Q: What does r2SCAN meta-GGA give for L10 AgAu (P4/mmm, tetragonal)?
A: The volume per atom is 17.4 Å³/atom.

Task: estimate the r2SCAN meta-GGA result for orthorhombic Rb$_{2}$FeCrS$_{4}$ (Fddd, orthorhombic).
Answer: calculated density 3.09 g/cm³, decomposition energy (negative if stable) 6 meV atom⁻¹ and cohesive energy of the solid 3.81 eV/atom

Task: estimate the r2SCAN meta-GGA result for orthorhombic RbTbZnTe$_{3}$ (Cmcm, orthorhombic).
Answer: volume per atom 35.1 Å³/atom

Task: estimate the r²SCAN+rVV10 result for Cs2LiCo(CN)6 (Fm-3m) (no spin).
Answer: volume per atom 17.4 Å³/atom